Calculations on a P atom occupying a Se lattice site (P_Se) (site 5 of 8) in TaSn2PtSe8 [P3m1, trigonal] (1 of 32 replaced) with vdW-DF-cx yield a mean density of states in a window of roughly ±0.4 eV centred on EF of 0.280 states/eV per atom.
With BEEF-vdW, we obtain for Hf3VS4Se4 [Pm, monoclinic] a mean density of states in a window of roughly ±0.4 eV centred on EF of 0.339 states/eV per atom, a DOS spin polarization near EF of 76.23 % and a max. atomic spin moment ms of 1.227 μB.
With optPBE-vdW, we obtain for Co3Pd [P-6m2] a mean density of states in a window of roughly ±0.4 eV centred on EF of 1.009 states/eV per atom, a DOS spin polarization near EF of -58.71 % and a max. atomic spin moment ms of 1.704 μB.
With DFT (r2SCAN), we obtain for Pd3Sn2S2 [I2_13, cubic] a mean density of states in a window of roughly ±0.4 eV centred on EF of 0.325 states/eV per atom.
Calculations on a neutral Au antisite on the Pt site (Au_Pt) in PtAu4Ag [Cmmm, orthorhombic] (calculated in a cell of 36 atoms) with r2SCAN+D3(BJ) yield a mean density of states in a window of roughly ±0.4 eV centred on EF of 0.270 states/eV per atom.
Calculations on TaW3S5Se3 [P3m1, trigonal] with DFT (LDA) yield a mean density of states in a window of roughly ±0.4 eV centred on EF of 0.190 states/eV per atom.
Calculations on a neutral Sc vacancy in Sc2Cu2Bi [P4/mbm] (30-atom cell) with GAM yield a mean density of states in a window of roughly ±0.4 eV centred on EF of 0.683 states/eV per atom.
With DFT-PBEsol, we obtain for a Mn atom occupying a Cu lattice site (Mn_Cu) (site 2 of 3) in Co6NiCu3 [P3m1, trigonal] (8.33% Mn doping) a mean density of states in a window of roughly ±0.4 eV centred on EF of 0.957 states/eV per atom, a DOS spin polarization near EF of -51.69 %, a total spin moment ms of the cell of 42.85 μB and a max. atomic spin moment ms of 3.001 μB.
Calculations on ZrNbFe2P2 [Pmn21] with DFT (LDA) yield a mean density of states in a window of roughly ±0.4 eV centred on EF of 0.660 states/eV per atom.
Calculations on an In atom occupying an Y lattice site (In_Y) (site 1 of 2) in Y6SiS5 [C2/m, monoclinic] (1 of 18 replaced) with WC yield a mean density of states in a window of roughly ±0.4 eV centred on EF of 0.348 states/eV per atom.
With DFT (r2SCAN), we obtain for Ti2MnPt2CuAl2 [P-4m2] a mean density of states in a window of roughly ±0.4 eV centred on EF of 0.371 states/eV per atom.
With optPBE-vdW, we obtain for Ni substituting for Au (6-fold site) in YAu5 [F-43m] (20% Ni) a mean density of states in a window of roughly ±0.4 eV centred on EF of 0.494 states/eV per atom.